r2SCAN on HSE06 geometries gives Mn_{Si} in 4H-carborundum (4H polytype, charge +1, spin 1, on the hexagonal site of Si, about C3v symmetry, nucleus: Mn with 4 C at 1.91 to 1.92 Å, part of the defect and with the most spin) (remark: transition-metal guests' couplings missed their lab check; may be spin-contaminated; the orbital term is left out, and may be large) an isotropic ⁵⁵Mn hyperfine coupling a of -26.6 MHz and an axial ⁵⁵Mn hyperfine coupling b (A∥ = a + 2b) of 1.07 MHz. PBEsol on HSE06 geometries gives Mn on Hf's site in monoclinic HfO2 (space group P21/c) (charge +1, spin 2, about C1 symmetry, nucleus: Mn with 6 O at 1.84 to 2.07 Å, part of the defect and with the most spin) (remark: transition-metal guests' couplings missed their lab check; the ground state is unsure; the orbital term is left out, and may be large) an isotropic ⁵⁵Mn hyperfine coupling a of -90.5 MHz and an axial ⁵⁵Mn hyperfine coupling b (A∥ = a + 2b) of 3.50 MHz. PBEsol on HSE06 geometries gives Mn_{Zn} in wurtzite zinc monoxide (space group P63mc, No. 186) (charge +2, spin 3/2, about Cs symmetry, nucleus: Mn with 4 O at 1.77 to 1.82 Å, part of the defect and with the most spin) (remark: transition-metal guests' couplings missed their lab check; the orbital term is left out, and may be large) an isotropic ⁵⁵Mn hyperfine coupling a of -103 MHz and an axial ⁵⁵Mn hyperfine coupling b (A∥ = a + 2b) of -27.5 MHz. PBEsol on HSE06 geometries gives Mn_{In} in bixbyite diindium trioxide (charge +1, spin 3/2, on the In site with 6 O at a mean 2.18 Å, about S6 symmetry, nucleus: Mn with 6 O at 1.96 Å, part of the defect and with the most spin) (remark: transition-metal guests' couplings missed their lab check; the orbital term is left out, and may be large) an isotropic ⁵⁵Mn hyperfine coupling a of -115 MHz and an axial ⁵⁵Mn hyperfine coupling b (A∥ = a + 2b) of 6.59 MHz. DD-PBE0 on HSE06 geometries predicts that Mn_{i} in diamond cubic elemental silicon (space group Fd-3m, No. 227) (charge +2, spin 5/2, about Td symmetry, nucleus: Mn with 10 Si at 2.48 to 2.77 Å, part of the defect and with the most spin) (remark: transition-metal guests' couplings missed their lab check; the orbital term is left out, and may be large) has an isotropic ⁵⁵Mn hyperfine coupling a of -78.5 MHz and an axial ⁵⁵Mn hyperfine coupling b (A∥ = a + 2b) of 0.00 MHz. DD-PBE0 on HSE06 geometries gives Mn_{Si} in beta-trisilicon tetranitride (charge -1, spin 2, about Cs symmetry, nucleus: Mn with 4 N at 1.85 to 1.93 Å, part of the defect and with the most spin) (remark: transition-metal guests' couplings missed their lab check; the orbital term is left out, and may be large) an isotropic ⁵⁵Mn hyperfine coupling a of -107 MHz and an axial ⁵⁵Mn hyperfine coupling b (A∥ = a + 2b) of -29.8 MHz. r2SCAN on HSE06 geometries gives Mn_{Ga} in wurtzite gallium mononitride (space group P63mc, No. 186) (charge +2, spin 1, about C3v symmetry, nucleus: Mn with 4 N at 1.81 Å, part of the defect and with the most spin) (remark: transition-metal guests' couplings missed their lab check; the orbital term is left out, and may be large) an isotropic ⁵⁵Mn hyperfine coupling a of -57.0 MHz and an axial ⁵⁵Mn hyperfine coupling b (A∥ = a + 2b) of 2.42 MHz. r2SCAN on HSE06 geometries predicts that Mn on Ga's site in InGaZnO4 (space group P2/m) (Ga and Zn ordered in rows, charge +1, spin 3/2, about Cs symmetry, nucleus: Mn with 5 O at 1.78 to 2.02 Å, part of the defect and with the most spin) (remark: transition-metal guests' couplings missed their lab check; the orbital term is left out, and may be large) has an isotropic ⁵⁵Mn hyperfine coupling a of -103 MHz and an axial ⁵⁵Mn hyperfine coupling b (A∥ = a + 2b) of -9.00 MHz.